Formula; System; Functional; Remark; Optical relative permittivity parallel to a; Clamped-ion permittivity along the b axis; ε_∞ along c
perovskite CaTiO3 with 1 Sc for Ti and 1 Ta for Ti in 8 formula units; lowest arrangement found, stress-free, space group P1, pseudocubic axes a ≤ b ≤ c; PBEsol on r2SCAN+rVV10 geometries; this method missed its lab check; 5.74; 5.75; 5.71
8-formula-unit anatase TiO2 supercell with 1 Si substituted for Ti; (001)-oriented film under 0% biaxial strain, space group P-42m, axes of the ideal anatase cell with a ≤ b; PBEsol; the same calculation in PBEsol on the r2SCAN+rVV10 structure missed its lab check; 6.40; 6.40; 6.03
perovskite PbSnO3; stress-free, space group R3c, pseudocubic axes a ≤ b ≤ c; PBEsol; the same calculation in PBEsol on the r2SCAN+rVV10 structure missed its lab check; 6.17; 6.18; 6.18
perovskite BaTiO3:Ge (1 Ge_Ti per 8 f.u.); stress-free R3m crystal, a ≤ b ≤ c along the pseudocubic cell edges; PBEsol on r2SCAN+rVV10 geometries; this method missed its lab check; 5.93; 5.93; 5.93
perovskite BaTiO3:Sn (6 Sn_Ti per 8 f.u.); single SQS, zero stress, space group P4mm, pseudocubic axes a ≤ b ≤ c; PBEsol; the same calculation in PBEsol on the r2SCAN+rVV10 structure missed its lab check; 5.04; 5.04; 4.89
8-formula-unit anatase TiO2 supercell with 3 Si substituted for Ti; single SQS, zero stress, space group P2, ideal anatase axes with a ≤ b; PBEsol on r2SCAN+rVV10 geometries; this method missed its lab check; 5.48; 5.48; 5.49
rutile-structured TiO2 with Ti-site co-substitution of 2 La and 1 W per 8-f.u. supercell; minimum-energy configuration among those examined, no residual stress, sp. gr. P1, rutile parent-cell axes (a ≤ b); LDA; "the same calculation in PBEsol on the r2SCAN+rVV10 structure missed its lab check; the rutile cell is partly reconstructed"; 5.16; 5.04; 5.43
a (001) superlattice of rutile TiO2 and SiO2; 1 and 3 cation planes in turn, stress-free, space group Cmmm, the ideal rutile cell's axes a ≤ b; PBEsol; the same calculation in PBEsol on the r2SCAN+rVV10 structure missed its lab check; 4.39; 4.39; 4.93
Nd-substituted anatase TiO2 with 2 Nd on the Ti sublattice and 1 vacancy on the O sublattice per 8 f.u.; most stable of the configurations tested, unstressed, P1 space group, axes in the ideal anatase setting with a ≤ b; PBEsol on r2SCAN+rVV10 geometries; "this method missed its lab check; the anatase cell is probably only metastable; the anatase cell is partly reconstructed"; 5.22; 4.85; 4.93
SrTiO3 (perovskite, 4 f.u.) with 1 Mg-for-Ti and 2 Ta-for-Ti substitutions; lowest-energy configuration found, zero stress, space group P-1, pseudocubic axes with a ≤ b ≤ c; LDA; the same calculation in PBEsol on the r2SCAN+rVV10 structure missed its lab check; 4.99; 4.99; 5.02
perovskite-type LaScO3; P21/m phase, (001) film, biaxial strain of +3%, a ≤ b in pseudocubic notation; LDA; the same calculation in PBEsol on the r2SCAN+rVV10 structure missed its lab check; 5.13; 4.96; 5.13
TiO2 with a rutile-type crystal structure; (101) film at 0% biaxial strain, space group P42/mnm, the ideal rutile cell's axes; LDA; the same calculation in PBEsol on the r2SCAN+rVV10 structure missed its lab check; 7.44; 7.44; 8.87